Relaxed structures from a DFT study of interstitial Co at the perfect 60° dislocation in Si (Fd-3m)

They can include metastable forms and reference structures, such as a clean host or a free molecule. Learned potentials proposed many of the starting structures, and made any amorphous part.

The defect in the dipole's cell (CoSi576, charge +1, net moment 0.7 μB), relaxed in r2SCAN:
577
Lattice="18.2425 -18.9558 -1.0481 21.6862 18.9558 0.6063 0 0 15.3992" pbc="T T T"
Si 23.843 -0.4 -0.189
Si 25.99 0.443 -0.203
Si 17.629 -2.756 -0.064
Si 19.824 -16.197 0.011
Si 15.477 -15.423 0.047
Si 22.108 -15.402 0.023
Si 20.05 -6.718 0.048
Si 22.262 -5.924 0.047
Si 15.476 -3.59 0.004
Si 22.106 -3.557 -0.037
Si 24.316 -2.74 -0.017
Si 15.641 -13.073 0.135
Si 22.273 -13.034 0.071
Si 24.546 -12.274 0.111
Si 17.845 -12.242 0.086
Si 17.892 -9.883 0.106
Si 24.59 -9.88 0.107
Si 20.103 -9.081 0.081
Si 13.5 -6.821 0.147
Si 26.834 -6.662 0.119
Si 15.643 -5.941 0.085
Si 29.07 -3.337 0.134
Si 11.296 -3.172 0.142
Si 13.542 -9.138 0.178
Si 26.845 -9.085 0.166
Si 29.083 -5.782 0.182
Si 31.492 -2.689 0.344
Si 10.89 -0.924 0.33
Si 11.336 -9.846 0.357
Si 32.207 -0.407 0.441
Si 9.127 -6.137 0.482
Si 38.784 -0.419 0.51
Si 6.913 -6.784 0.606
Si 9.141 -3.852 0.59
Si 34.465 0.321 0.552
Si 34.956 2.733 0.679
Si 4.987 -2.746 0.758
Si 30.842 3.827 0.883
Si 33.014 6.811 0.913
Si 5.43 -0.41 0.97
Si 7.705 0.312 1.039
Si 1.136 0.416 0.974
Si 30.816 6.116 1
Si 8.399 2.619 1.133
Si 28.599 9.866 1.141
Si 29.062 0.907 1.153
Si 28.674 3.159 1.331
Si 10.843 3.288 1.341
Si 10.841 5.74 1.295
Si 26.444 6.82 1.337
Si 13.086 9.053 1.313
Si 26.399 9.138 1.309
Si 24.299 13.07 1.349
Si 17.681 5.911 1.432
Si 24.301 5.936 1.396
Si 13.095 6.629 1.359
Si 19.892 6.711 1.432
Si 19.836 9.076 1.4
Si 15.342 9.854 1.372
Si 22.048 9.88 1.376
Si 15.385 12.248 1.368
Si 22.093 12.241 1.395
Si 17.655 13.028 1.408
Si 24.453 15.422 1.42
Si 15.627 2.726 1.494
Si 22.318 2.748 1.543
Si 17.838 3.546 1.514
Si 24.47 3.583 1.476
Si 17.807 15.403 1.451
Si 20.099 16.194 1.471
Si 13.977 -0.452 1.672
Si 20.548 -0.411 1.721
Si 16.118 0.39 1.661
Si 22.728 0.405 1.727
Si 27.196 -0.299 1.751
Si 18.753 -15.392 1.942
Si 18.756 -3.565 1.877
Si 25.54 -3.502 1.941
Si 14.375 -2.801 1.923
Si 20.942 -2.76 1.866
Si 16.514 -16.222 1.961
Si 18.929 -13.033 2.002
Si 21.168 -12.236 1.996
Si 21.22 -9.868 2.005
Si 16.796 -9.094 2.036
Si 23.457 -9.081 2.022
Si 16.738 -6.74 2.01
Si 23.418 -6.701 1.984
Si 18.923 -5.925 1.965
Si 25.652 -5.888 2.021
Si 12.361 -3.899 2.048
Si 27.781 -2.617 1.996
Si 14.578 -12.26 2.066
Si 14.612 -9.922 2.097
Si 27.972 -9.928 2.11
Si 30.224 -6.631 2.133
Si 12.434 -6.181 2.124
Si 32.514 -5.895 2.242
Si 10.232 -9.144 2.317
Si 32.626 -3.51 2.277
Si 34.967 -2.754 2.342
Si 31.183 0.695 2.253
Si 10.226 -6.847 2.374
Si 35.506 -0.416 2.471
Si 37.77 0.398 2.454
Si 5.864 -5.964 2.554
Si 8.123 -2.948 2.55
Si 33.965 3.597 2.635
Si 5.936 -3.637 2.653
Si 10.844 -0.89 2.776
Si 31.766 2.917 2.763
Si 34.063 5.932 2.774
Si 2.182 -0.395 2.9
Si 4.471 0.406 2.938
Si 8.565 -0.666 2.96
Si 4.952 2.742 2.996
Si 29.722 6.822 2.975
Si 29.7 9.127 3.038
Si 7.298 3.464 3.06
Si 7.419 5.855 3.093
Si 27.555 6.047 3.243
Si 9.708 6.594 3.197
Si 11.961 9.893 3.219
Si 25.31 9.938 3.227
Si 12.152 2.625 3.321
Si 14.289 5.874 3.305
Si 16.524 6.688 3.344
Si 23.196 6.729 3.32
Si 16.483 9.068 3.307
Si 23.137 9.085 3.296
Si 18.719 9.863 3.324
Si 18.767 12.234 3.332
Si 25.342 12.264 3.262
Si 21.008 13.033 3.33
Si 25.574 2.794 3.415
Si 14.401 3.493 3.384
Si 21.184 3.559 3.448
Si 27.665 3.722 3.36
Si 21.011 5.919 3.364
Si 21.178 15.395 3.387
Si 23.424 16.223 3.371
Si 12.692 0.308 3.501
Si 19 2.748 3.461
Si 17.226 -0.421 3.627
Si 19.393 0.401 3.618
Si 23.93 -0.392 3.678
Si 26.099 0.483 3.676
Si 15.486 -3.598 3.848
Si 22.108 -3.554 3.812
Si 17.635 -2.764 3.792
Si 24.324 -2.741 3.835
Si 19.815 -16.194 3.859
Si 15.465 -15.427 3.899
Si 22.099 -15.395 3.87
Si 22.27 -13.029 3.92
Si 17.841 -12.248 3.935
Si 20.101 -9.083 3.929
Si 20.049 -6.718 3.895
Si 15.64 -5.953 3.939
Si 22.263 -5.922 3.894
Si 11.217 -2.99 3.857
Si 15.631 -13.073 3.974
Si 24.544 -12.268 3.958
Si 17.889 -9.887 3.955
Si 24.591 -9.876 3.955
Si 26.847 -9.08 4.014
Si 13.511 -6.869 4.049
Si 26.836 -6.656 3.968
Si 29.087 -5.771 4.028
Si 29.076 -3.321 3.976
Si 13.544 -9.18 4.054
Si 11.34 -9.908 4.198
Si 31.498 -2.652 4.183
Si 32.058 -0.316 4.201
Si 9.134 -6.088 4.325
Si 34.394 0.417 4.348
Si 6.923 -6.759 4.449
Si 9.133 -3.791 4.419
Si 38.797 -0.424 4.37
Si 34.923 2.741 4.55
Si 5.009 -2.747 4.625
Si 33.02 6.738 4.734
Si 1.125 0.42 4.819
Si 30.81 3.774 4.766
Si 5.527 -0.422 4.862
Si 30.807 6.073 4.862
Si 7.873 0.292 4.977
Si 8.432 2.626 4.994
Si 28.603 9.887 4.987
Si 10.848 5.745 5.149
Si 26.43 6.858 5.132
Si 26.396 9.169 5.13
Si 10.858 3.296 5.2
Si 24.302 5.942 5.241
Si 13.1 6.632 5.21
Si 13.089 9.055 5.164
Si 15.345 9.853 5.224
Si 22.048 9.881 5.228
Si 15.39 12.245 5.221
Si 22.092 12.244 5.249
Si 24.304 13.067 5.212
Si 15.617 2.725 5.342
Si 28.722 2.982 5.321
Si 24.463 3.586 5.328
Si 17.679 5.906 5.283
Si 19.89 6.71 5.286
Si 19.835 9.078 5.253
Si 17.66 13.02 5.26
Si 17.824 15.389 5.309
Si 24.464 15.422 5.285
Si 20.108 16.19 5.322
Si 22.313 2.754 5.385
Si 17.835 3.539 5.366
Si 13.846 -0.499 5.495
Si 16.016 0.378 5.496
Si 22.719 0.409 5.546
Si 20.554 -0.413 5.554
Si 18.759 -3.569 5.73
Si 20.943 -2.761 5.715
Si 27.244 -0.328 5.671
Si 16.501 -16.229 5.814
Si 18.745 -15.401 5.794
Si 21.164 -12.241 5.848
Si 23.414 -6.707 5.834
Si 18.93 -5.928 5.816
Si 12.289 -3.735 5.81
Si 25.537 -3.513 5.792
Si 14.377 -2.808 5.76
Si 18.923 -13.04 5.853
Si 14.593 -12.273 5.923
Si 21.215 -9.872 5.856
Si 16.801 -9.093 5.887
Si 23.454 -9.087 5.871
Si 16.745 -6.738 5.861
Si 12.386 -6.06 5.938
Si 25.649 -5.895 5.872
Si 27.784 -2.646 5.853
Si 14.629 -9.947 5.956
Si 27.973 -9.921 5.958
Si 30.226 -6.621 5.98
Si 10.244 -9.149 6.147
Si 32.514 -5.88 6.085
Si 32.632 -3.489 6.117
Si 10.222 -6.845 6.208
Si 34.975 -2.756 6.189
Si 31.366 0.644 6.215
Si 35.455 -0.419 6.266
Si 37.741 0.389 6.291
Si 5.88 -5.96 6.41
Si 8.181 -2.943 6.423
Si 29.088 0.878 6.391
Si 5.979 -3.629 6.517
Si 34.001 3.624 6.527
Si 31.818 2.924 6.632
Si 34.074 5.949 6.633
Si 2.155 -0.389 6.736
Si 4.429 0.418 6.75
Si 4.948 2.748 6.836
Si 29.717 6.838 6.817
Si 8.765 -0.72 6.917
Si 7.296 3.479 6.899
Si 7.417 5.865 6.937
Si 29.706 9.14 6.88
Si 9.708 6.602 7.045
Si 27.583 3.893 7.132
Si 27.507 6.174 7.059
Si 23.143 9.086 7.147
Si 11.962 9.9 7.068
Si 25.327 9.912 7.088
Si 25.359 12.25 7.117
Si 12.155 2.594 7.18
Si 14.398 3.482 7.237
Si 14.286 5.866 7.157
Si 21.019 5.917 7.215
Si 16.521 6.682 7.194
Si 23.205 6.731 7.171
Si 16.482 9.061 7.157
Si 18.716 9.864 7.178
Si 18.763 12.237 7.19
Si 21.003 13.033 7.182
Si 21.17 15.395 7.243
Si 23.409 16.229 7.218
Si 19.006 2.747 7.312
Si 25.57 2.789 7.257
Si 21.193 3.555 7.302
Si 17.225 -0.416 7.444
Si 12.754 0.281 7.423
Si 23.822 -0.405 7.514
Si 19.404 0.4 7.452
Si 25.962 0.436 7.501
Si 17.627 -2.759 7.635
Si 19.818 -16.198 7.71
Si 22.104 -15.403 7.721
Si 20.047 -6.721 7.747
Si 22.258 -5.927 7.745
Si 15.476 -3.594 7.703
Si 22.102 -3.561 7.661
Si 24.311 -2.743 7.68
Si 15.478 -15.43 7.768
Si 15.636 -13.079 7.835
Si 22.272 -13.034 7.77
Si 24.546 -12.273 7.81
Si 17.842 -12.248 7.788
Si 17.889 -9.888 7.805
Si 24.592 -9.878 7.806
Si 20.1 -9.085 7.78
Si 13.498 -6.829 7.844
Si 26.839 -6.656 7.818
Si 15.641 -5.947 7.784
Si 29.089 -3.316 7.832
Si 11.295 -3.172 7.841
Si 13.54 -9.148 7.874
Si 26.848 -9.081 7.864
Si 29.091 -5.769 7.881
Si 11.344 -9.886 8.047
Si 31.528 -2.649 8.042
Si 10.89 -0.924 8.028
Si 32.221 -0.341 8.135
Si 9.126 -6.136 8.177
Si 38.77 -0.415 8.228
Si 34.492 0.398 8.233
Si 6.913 -6.787 8.306
Si 9.14 -3.851 8.287
Si 34.946 2.731 8.425
Si 4.986 -2.746 8.458
Si 30.809 3.824 8.597
Si 33.032 6.762 8.586
Si 5.429 -0.41 8.67
Si 7.704 0.313 8.739
Si 1.128 0.416 8.681
Si 30.819 6.112 8.705
Si 29.03 0.911 8.829
Si 8.399 2.62 8.832
Si 28.601 9.862 8.842
Si 28.648 3.161 9.037
Si 10.843 3.288 9.04
Si 10.842 5.74 8.994
Si 26.445 6.817 9.038
Si 13.087 9.053 9.011
Si 26.4 9.136 9.009
Si 24.299 13.07 9.05
Si 17.682 5.91 9.132
Si 24.303 5.935 9.097
Si 13.096 6.629 9.057
Si 19.892 6.711 9.131
Si 19.836 9.077 9.101
Si 15.344 9.852 9.069
Si 22.048 9.88 9.077
Si 15.388 12.245 9.065
Si 22.092 12.242 9.096
Si 17.655 13.033 9.119
Si 24.451 15.422 9.122
Si 15.628 2.726 9.194
Si 22.323 2.748 9.245
Si 17.839 3.545 9.214
Si 24.477 3.582 9.18
Si 17.811 15.41 9.177
Si 20.102 16.197 9.181
Si 13.978 -0.453 9.371
Si 20.546 -0.411 9.426
Si 27.18 -0.304 9.449
Si 16.119 0.39 9.361
Si 22.725 0.405 9.435
Si 18.757 -15.392 9.645
Si 18.755 -3.565 9.576
Si 25.536 -3.506 9.636
Si 14.376 -2.802 9.621
Si 20.942 -2.76 9.565
Si 16.521 -16.222 9.677
Si 18.929 -13.032 9.704
Si 21.168 -12.236 9.696
Si 21.219 -9.869 9.704
Si 16.794 -9.096 9.735
Si 23.456 -9.083 9.72
Si 16.737 -6.741 9.709
Si 23.416 -6.703 9.681
Si 18.922 -5.926 9.664
Si 25.65 -5.891 9.718
Si 12.361 -3.9 9.746
Si 27.775 -2.622 9.689
Si 14.575 -12.265 9.768
Si 14.61 -9.926 9.795
Si 27.971 -9.93 9.808
Si 30.221 -6.636 9.83
Si 12.434 -6.182 9.82
Si 32.513 -5.904 9.934
Si 31.135 0.68 9.945
Si 10.235 -9.149 9.999
Si 32.623 -3.523 9.97
Si 10.227 -6.852 10.064
Si 34.954 -2.733 10.066
Si 8.123 -2.947 10.247
Si 35.457 -0.378 10.199
Si 37.744 0.403 10.175
Si 5.864 -5.964 10.252
Si 5.937 -3.637 10.352
Si 33.961 3.574 10.387
Si 10.845 -0.891 10.474
Si 31.757 2.893 10.463
Si 34.062 5.916 10.479
Si 2.181 -0.395 10.602
Si 4.471 0.406 10.637
Si 8.566 -0.665 10.658
Si 4.951 2.742 10.694
Si 29.727 6.818 10.679
Si 29.703 9.124 10.739
Si 7.298 3.464 10.759
Si 7.418 5.854 10.792
Si 27.559 6.047 10.945
Si 9.708 6.593 10.895
Si 11.96 9.89 10.916
Si 25.31 9.937 10.927
Si 12.152 2.625 11.02
Si 14.288 5.874 11.004
Si 16.524 6.688 11.043
Si 23.197 6.728 11.02
Si 16.483 9.067 11.006
Si 23.138 9.084 10.995
Si 18.719 9.862 11.025
Si 18.767 12.233 11.037
Si 25.343 12.263 10.961
Si 21.008 13.033 11.032
Si 25.581 2.794 11.124
Si 14.4 3.493 11.082
Si 21.186 3.559 11.149
Si 27.671 3.723 11.077
Si 21.012 5.918 11.064
Si 21.178 15.395 11.094
Si 23.424 16.223 11.075
Si 12.692 0.308 11.2
Si 19.001 2.748 11.162
Si 17.226 -0.42 11.328
Si 19.392 0.401 11.321
Si 23.939 -0.39 11.383
Si 26.112 0.484 11.386
Si 15.487 -3.596 11.548
Si 22.11 -3.552 11.511
Si 17.636 -2.763 11.491
Si 24.326 -2.74 11.533
Si 19.822 -16.195 11.559
Si 15.487 -15.409 11.614
Si 22.103 -15.396 11.57
Si 22.27 -13.03 11.619
Si 17.848 -12.237 11.637
Si 20.105 -9.078 11.628
Si 20.052 -6.714 11.594
Si 15.642 -5.95 11.638
Si 22.265 -5.919 11.593
Si 11.218 -2.991 11.555
Si 15.641 -13.06 11.676
Si 24.542 -12.272 11.657
Si 17.894 -9.879 11.654
Si 24.587 -9.882 11.654
Si 26.841 -9.091 11.713
Si 13.512 -6.864 11.748
Si 26.824 -6.672 11.666
Si 29.069 -5.798 11.725
Si 29.041 -3.363 11.669
Si 13.545 -9.174 11.751
Si 31.966 -0.427 11.846
Si 11.335 -9.886 11.89
Si 31.438 -2.731 11.863
Si 9.136 -6.09 12.018
Si 6.923 -6.757 12.147
Si 9.134 -3.793 12.114
Si 38.794 -0.423 12.072
Si 34.248 0.39 12.077
Si 5.012 -2.747 12.323
Si 34.957 2.78 12.308
Si 33.012 6.765 12.415
Si 1.124 0.421 12.52
Si 30.84 3.762 12.472
Si 5.53 -0.422 12.559
Si 30.813 6.067 12.567
Si 7.875 0.291 12.675
Si 8.432 2.626 12.693
Si 28.604 9.889 12.685
Si 10.847 5.744 12.848
Si 26.432 6.858 12.832
Si 26.397 9.169 12.829
Si 10.858 3.296 12.899
Si 24.303 5.942 12.941
Si 13.099 6.63 12.909
Si 13.087 9.053 12.862
Si 15.344 9.852 12.922
Si 22.049 9.88 12.927
Si 15.387 12.242 12.918
Si 22.094 12.242 12.948
Si 24.305 13.066 12.911
Si 15.616 2.726 13.041
Si 28.746 2.985 13.039
Si 24.465 3.587 13.032
Si 17.677 5.907 12.983
Si 19.89 6.708 12.984
Si 19.836 9.075 12.952
Si 17.656 13.021 12.963
Si 17.811 15.392 13.018
Si 24.468 15.421 12.984
Si 20.099 16.191 13.027
Si 22.315 2.754 13.086
Si 17.834 3.54 13.065
Si 13.845 -0.499 13.195
Si 16.014 0.378 13.196
Si 22.725 0.41 13.248
Si 20.559 -0.411 13.255
Si 18.762 -3.564 13.43
Si 20.947 -2.758 13.415
Si 27.298 -0.314 13.372
Si 16.525 -16.225 13.513
Si 18.76 -15.395 13.495
Si 21.168 -12.238 13.547
Si 23.415 -6.705 13.534
Si 18.935 -5.922 13.515
Si 12.289 -3.732 13.51
Si 25.537 -3.51 13.492
Si 14.378 -2.806 13.459
Si 18.929 -13.034 13.553
Si 14.614 -12.244 13.625
Si 21.217 -9.869 13.555
Si 16.81 -9.079 13.587
Si 23.456 -9.085 13.571
Si 16.75 -6.727 13.561
Si 12.386 -6.057 13.637
Si 25.649 -5.895 13.572
Si 27.784 -2.648 13.553
Si 14.637 -9.923 13.657
Si 27.97 -9.927 13.658
Si 30.216 -6.634 13.68
Si 10.24 -9.138 13.845
Si 32.505 -5.895 13.784
Si 32.597 -3.509 13.81
Si 10.22 -6.836 13.906
Si 34.93 -2.753 13.881
Si 31.454 0.6 13.881
Si 35.46 -0.414 13.958
Si 37.74 0.399 13.987
Si 5.882 -5.958 14.108
Si 8.184 -2.946 14.122
Si 29.155 0.895 14.118
Co 33.88 1.526 14.104
Si 5.981 -3.628 14.216
Si 34.072 3.797 14.218
Si 31.892 2.924 14.325
Si 34.065 6.082 14.348
Si 2.162 -0.391 14.431
Si 4.433 0.417 14.447
Si 4.95 2.747 14.536
Si 29.717 6.843 14.514
Si 8.766 -0.722 14.617
Si 7.297 3.478 14.6
Si 7.417 5.863 14.637
Si 29.705 9.145 14.578
Si 9.707 6.598 14.745
Si 27.591 3.893 14.837
Si 27.51 6.175 14.76
Si 23.143 9.086 14.846
Si 11.958 9.892 14.768
Si 25.327 9.913 14.786
Si 25.361 12.25 14.816
Si 12.154 2.594 14.879
Si 14.396 3.483 14.936
Si 14.285 5.867 14.857
Si 21.019 5.916 14.914
Si 16.52 6.683 14.895
Si 23.204 6.731 14.87
Si 16.48 9.063 14.857
Si 18.716 9.86 14.875
Si 18.764 12.23 14.885
Si 21.004 13.03 14.88
Si 21.172 15.392 14.938
Si 23.411 16.227 14.915
Si 19.004 2.748 15.011
Si 25.577 2.792 14.959
Si 21.19 3.555 15
Si 17.225 -0.415 15.143
Si 12.754 0.281 15.124
Si 19.404 0.401 15.151
